With PBEsol, we obtain for the (101) surface of tetragonal Nb5AlSn2 (No. 140) (9.2 Å slab) a DOS near EF (about ±0.2 eV) of 0.751 states/eV per atom.
Calculations on the (10-10) surface of ThPtAl (P-62m) (6.2 Å film) with r²SCAN+SOC yield a DOS near EF (about ±0.2 eV) of 0.915 states/eV per atom.
Calculations on hexagonal TaFeB (No. 189) with r²SCAN yield a DOS near EF (about ±0.2 eV) of 0.602 states/eV per atom.
With MGGAC, we obtain for the (100) surface of tetragonal CaRu2As2 (No. 139) (8.3 Å slab) a DOS near EF (about ±0.2 eV) of 0.505 states/eV per atom.
Calculations on orthorhombic Nb5Cr (No. 65) with HSE06 yield a DOS near EF (about ±0.2 eV) of 1.022 states/eV per atom.
With PBEsol, we obtain for the (100) surface of monoclinic Pd2Au3Sn2 (No. 12) (9.2 Å slab) (remark: doubtful) a DOS near EF (about ±0.2 eV) of 0.289 states/eV per atom.
With PBEsol, we obtain for a slab cut parallel to the (100) plane of Hf3Si (thickness ≈ 11 Å) a DOS near EF (about ±0.2 eV) of 0.904 states/eV per atom.
With PBEsol, we obtain for Y2IrNi (Amm2) a DOS near EF (about ±0.2 eV) of 0.669 states/eV per atom and a Fermi-surface average of vF of 3.771 10⁵ m/s.
Calculations on the (001) surface of triclinic Fe4PdNi7 (No. 2) (12.3 Å slab) with HSE06 yield a DOS near EF (about ±0.2 eV) of 0.251 states/eV per atom, a spin polarisation in the vicinity of the Fermi level of -21.43 % and a largest local spin magnetic moment μ_spin of 3.491 μ_B.
Calculations on a (10-10) film of YNb2B6 (about 14 Å thick ({11-20} on the underlying hexagonal axes), with Cr for the outermost Nb) with HSE06 yield a DOS near EF (about ±0.2 eV) of 0.223 states/eV per atom, a spin polarisation in the vicinity of the Fermi level of -17.79 % and a largest local spin magnetic moment μ_spin of 3.039 μ_B.
Calculations on SnSeTe (C2/m) with TM yield a DOS near EF (about ±0.2 eV) of 0.392 states/eV per atom.
With r²SCAN, we obtain for hexagonal Zr4GeC2S (No. 187) a DOS near EF (about ±0.2 eV) of 0.360 states/eV per atom.
Calculations on the (010) surface of Au2GaSn2 (Cmc21) (13.0 Å film) with r²SCAN+rVV10 yield a DOS near EF (about ±0.2 eV) of 0.296 states/eV per atom.
With HSE06, we obtain for tetragonal Ta5Pd (No. 123) a DOS near EF (about ±0.2 eV) of 0.747 states/eV per atom.
Calculations on a slab cut parallel to the (101) plane of Hf3Zn2In (t_film ≈ 12 Å, surface ∥ parent {301}_tet, Ag replacing the outermost Zn) with HSE06 yield a DOS near EF (about ±0.2 eV) of 0.737 states/eV per atom.
Calculations on the (100) surface of tetragonal GeSiC (No. 119) (10.0 Å slab) with OFR2 yield a DOS near EF (about ±0.2 eV) of 0.182 states/eV per atom.